Calculated properties

crystal, system, theory, remark, result
"2×1-reconstructed Si0.5Ge0.5(100) surface, one H per dimer atom", "etch step (*Ge)GeF3 + HF(g) → *GeH + GeF4(g) (HF breaking the last Ge-Ge back bond; once the site has reacted with 2 HF), A = 1.22 nm² per surface cell", RPBE//r2SCAN+rVV10, r2SCAN+rVV10 missed its lab check on barriers; a lower path may exist; one random arrangement of the alloy, "forward activation barrier starting from the adsorbed reactant 2.24 eV; relative energy of the transition state, with the separated reactants as zero 2.11 eV; activation energy of the reverse reaction, measured from the adsorbed products 1.91 eV"
H-terminated Si(111) with one H per top-layer Si atom, "etch step H2O2(g) → H2O (near the surface, with no covalent bond to it) + O (on its neighbour Si and the site's own Si), with the surface's Si-Si (the named bond) parted (the first reaction of H2O2 near the Si-Si back bond of (*Si)3SiH), A = 1.15 nm² per surface cell", r2SCAN+rVV10, this method missed its lab check on barriers; a structure isn't fully relaxed; another bond may react more easily, "forward activation barrier starting from the adsorbed reactant 0.98 eV; relative energy of the transition state, with the separated reactants as zero 0.77 eV; reverse activation barrier, E_a,rev 5.34 eV; E_a,overall (largest rise from any state to a later one) 0.98 eV"
"AlN(10-10), with one NH2 on each top Al and one H on each top N", "etch step *Al + *NH2 + HF(g) → *Al-F + NH3(g) (HF turning NH2 into NH3), 0.93 nm² cell", HSE06-D3(BJ)//r2SCAN+rVV10, not checked against measurements; a higher saddle may lie on the way; the saddle covers only a later part of the step, barrier height above the first point on the reaction path 0.62 eV; transition-state energy minus the sum of the isolated reactant energies -0.41 eV
"methylated amorphous SiO2 (a model of SiOCH), with 2.8 Si-CH3 and 1.4 OH per nm²", "reaction O-H* + MoF6 → O-MoF5* + HF, 1.45 nm² cell", ωB97M-V//r2SCAN+rVV10, r2SCAN+rVV10 missed its lab check on barriers; one patch of a glass that a learned potential made; the slab may have a lower form, "E_TS − E_IS, with the adsorbed state as initial state (IS) 0.92 eV; transition-state level, with the zero of energy at the separated reactants 0.43 eV"
bare Ir(111) surface, "reaction OH* → O* + H* (ligand's decomposition on a metal; following H2O → OH* + H), lateral cell area of 1.02 nm²", r2SCAN+rVV10, -, activation energy E_a 1.03 eV; barrier for the reverse reaction 1.29 eV
pristine W(110), "reaction C3H9Si* + H2O → C3H10Si + OH* at a full inhibitor layer of chlorotrimethylsilane (bound by SiMe3Cl → SiC3H9* + Cl*; 2.0 per nm²), slab cell with a surface area of 1.48 nm²", RPBE//r2SCAN+rVV10, r2SCAN+rVV10 missed its lab check on layers' densities and losses; includes a rearrangement of the surface; the products lie above the transition state, "E_TS − E_IS, with the adsorbed state as initial state (IS) 0.42 eV"
clean Si0.25Ge0.75(001) 2x1, "reaction BH3(g) → BH2* + H* (dissociative adsorption) at the two atoms of one dimer (bare Si and bare Si), lateral cell area of 2.51 nm²", HSE06-D3(BJ)//r2SCAN+rVV10, r2SCAN+rVV10 missed its lab check on barriers; one random arrangement of the alloy, "surface reaction barrier from the adsorbed reactant, E_act 0.10 eV; ΔE‡ measured from the infinitely separated reactants -2.02 eV; barrier for the reverse reaction 0.01 eV"
bare TiN(100), "reaction SiMe2(tBu)(NMe2) → C8H20NSi* + H* (by C-H scission, with the H going to the surface's N; SiMe2(tBu)(NMe2) = (tert-butyl)(dimethylamino)dimethylsilane), 1.16 nm² cell", r2SCAN+rVV10, this method missed its lab check on barriers, "E_TS − E_IS, with the adsorbed state as initial state (IS) 1.13 eV; transition-state level, with the zero of energy at the separated reactants 0.03 eV"
Br-covered Ge(111), "reaction H2(g) + Br* → H* + HBr(g) (exchange with a surface group; the two bonds swap partners) at a surface Ge atom, lateral cell area of 1.25 nm²", r2SCAN+rVV10, not checked against measurements; a higher saddle may lie on the way, "surface reaction barrier from the adsorbed reactant, E_act 1.47 eV; ΔE‡ measured from the infinitely separated reactants 2.08 eV; reverse reaction barrier relative to the adsorbed product state 1.63 eV; overall kinetic barrier for reaction and desorption (largest cumulative climb between any state and a later one) 2.08 eV"
(100)-oriented δ-ZnCl2 surface, "ligand transfer Cl* + HCOOH → HCOO* + HCl, which hands HCOO to a top Zn atom (originally bonded to 4 Cl), A = 1.82 nm² per surface cell", r2SCAN+rVV10, this method missed its lab check on barriers; a lower path may exist, "forward activation barrier starting from the adsorbed reactant 1.09 eV; relative energy of the transition state, with the separated reactants as zero 0.59 eV; activation energy of the reverse reaction, measured from the adsorbed products 0.66 eV; overall barrier height with desorption, max(E_j − E_i) for state j after state i 1.09 eV"
adsorbate-free MgO(100), "etch step PF3(g) → F (on 2 Mg) + PF2 (on 2 Mg and 1 O) (PF3 breaking its P-F bond), 1.41 nm² slab model", rev-vdW-DF2//r2SCAN+rVV10, not checked against measurements; the path starts from an adduct; the saddle covers only a later part of the step; the saddle may be that of another motion, barrier height above the first point on the reaction path 1.02 eV; transition-state energy minus the sum of the isolated reactant energies -0.18 eV
a-Si3N4 slab terminated by NH2 (4.3 nm⁻²) and NH (4.3 nm⁻²), "reaction CHO2* + H* → H2 + CO2* at a full inhibitor layer of HCOOH (bound by HCOOH + NH2* → CHO2* + NH3; 4.3 per nm²), slab cell with a surface area of 1.16 nm²", HSE06-D3(BJ)//r2SCAN+rVV10, r2SCAN+rVV10 missed its lab check on layers' densities and losses; its edge-sharing tetrahedra may be unusually reactive; one patch of a glass that a learned potential made; the slab has a lower form, "reaction barrier 3.80 eV; energy change of reaction, with the gaseous product released from the surface 2.07 eV"
otherwise H-capped GaN(0001) (in-plane strain ε = +3.0%), "reaction CH3* + H* → CH4(g) (recombinative desorption) at two neighbouring top atoms (Ga-CH3 and Ga-H), H adatoms at 0.75 per surface atom, 1.11 nm² cell", r2SCAN+rVV10, this method missed its lab check on barriers, activation energy E_a 2.53 eV; reverse reaction barrier relative to the adsorbed product state 0.69 eV
OH-terminated amorphous HfO2 (6.7 OH nm⁻²), "reaction [C6H5N]H* + Hf(NEtMe)4 → [C6H5N]Hf(NEtMe)3* + HNEtMe (Hf(NEtMe)4 = tetrakis(ethylmethylamido)hafnium) at a full inhibitor layer of aniline (bound by aniline + OH* → C6H6N* + H2O; 4.2 per nm²), slab cell with a surface area of 1.19 nm²", rev-vdW-DF2//r2SCAN+rVV10, not checked against measurements; a higher saddle may lie on the way; an unconfirmed saddle; crowded by its periodic images; one patch of a glass that a learned potential made, "E_TS − E_IS, with the adsorbed state as initial state (IS) 2.45 eV"
otherwise uncovered (10-10) surface of GaN, "reaction CH3* + H* → CH4(g) (recombinative desorption) at two bonded surface atoms (Sc-CH3 and N-H), lateral cell area of 1.32 nm²", RPBE//r2SCAN+rVV10, r2SCAN+rVV10 missed its lab check on barriers, activation energy E_a 0.95 eV
"fluorinated (10-10)-oriented wurtzite ZnO, fluorine areal density 11.9×10¹⁴ cm⁻²", "ligand transfer F* + AlCl(CH3)2 → Cl* + AlF(CH3)2, which hands Cl to a top Zn atom (originally bonded to 4 F and 1 O), A = 1.34 nm² per surface cell", r2SCAN+rVV10, "this method missed its lab check on barriers; a higher saddle may lie on the way; a lower path may exist; the surface is metastable, as it has a lower form", "forward activation barrier starting from the adsorbed reactant 0.31 eV; relative energy of the transition state, with the separated reactants as zero -1.73 eV; activation energy of the reverse reaction, measured from the adsorbed products 0.88 eV; overall barrier height with desorption, max(E_j − E_i) for state j after state i 1.82 eV"
"H-covered silicon (001) surface with 2×1 periodicity, apart from the reaction site, containing one C atom in the nearest like top-layer site not bonded to the reaction site", "reaction SiHCl3(g) → SiHCl2* + Cl* (dissociative adsorption) at the two atoms of one dimer (bare Si and bare Si), lateral cell area of 2.36 nm²", HSE06-D3(BJ)//r2SCAN+rVV10 with a ωB97M-V cluster correction, r2SCAN+rVV10 missed its lab check on barriers, "surface reaction barrier from the adsorbed reactant, E_act 0.30 eV; ΔE‡ measured from the infinitely separated reactants -0.28 eV; barrier for the reverse reaction 2.29 eV; E_a,overall (largest energy increase from any state to a later one) 0.30 eV"
"hydroxylated α-Al2O3(0001), with 15.3 bridging OH per nm²", "reaction O-H* + SiH3(NSi2H6) → O-SiH3* + disilazane (first ligand exchange), 1.37 nm² cell", rev-vdW-DF2//r2SCAN+rVV10, r2SCAN+rVV10 missed its lab check on barriers, "surface reaction barrier from the adsorbed reactant, E_act 0.82 eV; ΔE‡ measured from the infinitely separated reactants 0.27 eV; reverse reaction barrier relative to the adsorbed product state 1.40 eV; overall kinetic barrier for reaction and desorption (largest cumulative climb between any state and a later one) 0.82 eV"
(0001) surface of ruthenium carrying 4.0 Cl per nm² on the terrace, "etch step *RuCl2 + *Cl → RuCl3(g) (the Ru is an adatom, and takes Cl from the terrace), A = 1.01 nm² per surface cell", RPBE//r2SCAN+rVV10, not checked against measurements; a structure isn't fully relaxed; its electronic state is in doubt; other bonds change too, "energy barrier 0.90 eV; activation energy of the reverse reaction, measured from the adsorbed products 0.47 eV"
OH-terminated amorphous TiO2 (4.1 OH nm⁻²), "reaction Ru(dmbd)(CO)3 → Ru(dmbd)(CO)2* + CO (Ru(dmbd)(CO)3 = tricarbonyl(2,3-dimethylbutadiene)ruthenium), slab cell with a surface area of 1.46 nm²", HSE06-D3(BJ)//r2SCAN+rVV10, r2SCAN+rVV10 missed its lab check on barriers; one patch of a glass that a learned potential made, "E_TS − E_IS, with the adsorbed state as initial state (IS) 1.87 eV; transition-state level, with the zero of energy at the separated reactants 0.67 eV"
"hydroxylated monoclinic ZrO2(-111), with 4.5 bridging OH per nm², carrying the product of O-H* + Ru(EtCp)2 → O-Ru(EtCp)* + EtCpH", "reaction Ru(EtCp)* + H2 → RuH(EtCp)* + H* (with that H on an atom that held the fragment), 1.33 nm² cell", ωB97M-V//r2SCAN+rVV10, not checked against measurements; the precursor's own reaction is doubtful, "E_TS − E_IS, with the adsorbed state as initial state (IS) 0.63 eV; transition-state level, with the zero of energy at the separated reactants 0.41 eV; reaction energy with the products still adsorbed, referenced to the separated reactants 0.02 eV"
hydrogen-passivated silicon (001) surface with 2×1 periodicity, "reaction H* + H* → H2(g) (recombinative desorption) at the two atoms of one dimer (Si-H and Sn-H), lateral cell area of 2.36 nm²", rev-vdW-DF2//r2SCAN+rVV10, r2SCAN+rVV10 missed its lab check on barriers; a higher saddle may lie on the way; the surface rearranged as it relaxed, activation energy E_a 1.65 eV; reverse reaction barrier relative to the adsorbed product state 0.55 eV
clean GaSb(110), "reaction Zn (adatom) + Ga (top layer) → Zn (top layer) + Ga (adatom) (an adatom's exchange into the top layer), 1.58 nm² cell", r2SCAN+rVV10, not checked against measurements, activation energy E_a 0.89 eV; barrier for the reverse reaction 0.72 eV
hydroxylated bixbyite In2O3(111) (3.4 bridging OH nm⁻²), "reaction OH* + MeSO3H → O3SMe* + H2O (surface group's replacement), lateral cell area of 1.78 nm²", ωB97M-V//r2SCAN+rVV10, not checked against measurements; a barrierless path may exist; a higher saddle may lie on the way; a lower path may exist; the product isn't quite the equation's; the saddle covers only a later part of the step, activation energy relative to the initial point of the path 0.12 eV; ΔE‡ measured from the infinitely separated reactants -2.27 eV; reverse reaction barrier relative to the adsorbed product state 0.36 eV; overall kinetic barrier for reaction and desorption (largest cumulative climb between any state and a later one) 1.00 eV
unpassivated clean GaP(110) surface, "reaction Mg(C5H5)2(g) → MgC5H5* + C5H5* (dissociative adsorption; MgC5H5 goes to the Ga atom and C5H5 to the P atom) at two top atoms that surface each other across a trough (bare Ga and bare P), lateral cell area of 1.25 nm²", HSE06-D3(BJ)//r2SCAN+rVV10, r2SCAN+rVV10 missed its lab check on barriers; the saddle covers only part of the step, "surface reaction barrier from the adsorbed reactant, E_act 0.94 eV; ΔE‡ measured from the infinitely separated reactants -0.39 eV; reverse barrier (from the adsorbed state) 0.35 eV; E_a,overall (largest energy increase from any state to a later one) 0.94 eV"
six-coordinate site of α-AlF3(01-12), "ligand transfer F* + SiCl4 → Cl* + SiFCl3, which hands Cl to a top Al atom (originally bonded to 6 F), A = 1.92 nm² per surface cell", r2SCAN+rVV10, this method missed its lab check on barriers; a higher saddle may lie on the way; the barrier may be largely the molecule's release from another site; the saddle may be that of another motion, "forward activation barrier starting from the adsorbed reactant 0.87 eV; relative energy of the transition state, with the separated reactants as zero 0.18 eV; activation energy of the reverse reaction, measured from the adsorbed products 1.45 eV; overall barrier height with desorption, max(E_j − E_i) for state j after state i 1.09 eV"
bare Mo(110), "reaction C5HF6O2* + H2 → Hhfac + H* at a full inhibitor layer of hexafluoroacetylacetone (enol) (bound by Hhfac → C5HO2F6* + ½ H2; 2.6 per nm²), 1.54 nm² cell", rev-vdW-DF2//r2SCAN+rVV10, r2SCAN+rVV10 missed its lab check on layers' densities and losses, "E_TS − E_IS, with the adsorbed state as initial state (IS) 1.28 eV; transition-state level, with the zero of energy at the separated reactants 0.92 eV; max ΔE‡ from a minimum on the path 2.09 eV; reaction energy with the products still adsorbed, referenced to the separated reactants -0.03 eV; overall reaction energy, separated reactants to separated products 2.56 eV; by-product desorption energy 2.59 eV"